DFT results

* SrVAsO6 (P312): LC-ωPBE calculated minimum direct band gap 8.668 eV
* C₄H₃BrN₂ (P2₁/c), external pressure of 2 GPa: DD-PBE0 calculated minimum direct band gap 5.467 eV
* α-WSnO₄, sheared by +3% between the [001] and [100] axes: HSE06 calculated minimum direct band gap 2.255 eV, energy difference ΔE with respect to the unstrained lattice 1.218 meV/atom, shear stress 0.875 GPa [experimental value: unstrained WSnO4 (β (cubic), P213): band gap = 2.7 eV (direct, approximate)]
* RbCuF₆ (R3̄), at the lattice parameters of RbAuF₆: evGW0@r2SCAN calculated minimum direct band gap 5.222 eV
* C₁₀H₄F₂O₂Te (Pnma): LDA calculated minimum direct band gap 2.785 eV
* Al5P2As2Sb (C2), on the lattice of Ga5P2As2Sb: r2SCAN calculated minimum direct band gap 1.876 eV
* bismuth tungstate (Bi₂WO₆) (C2/m): HSE06 calculated minimum direct band gap 3.143 eV
* Hg₂ZnSeTe₂ (P3m1), external pressure of 2 GPa: TASK calculated minimum direct band gap 0.215 eV